Compound & Symmetry & System & Functional & Mean binding energy of H in the voids [eV] & Swelling on filling with H [%] & H atoms taken up per formula unit & Energy above rivals once filled with H [meV per atom] \\
\hline
Y$_4$Fe$_3$CoB$_4$ & P$\bar{4}$2m & element: H & DFT (r2SCAN) & 1.01 & -1.7 & 2 & 64 \\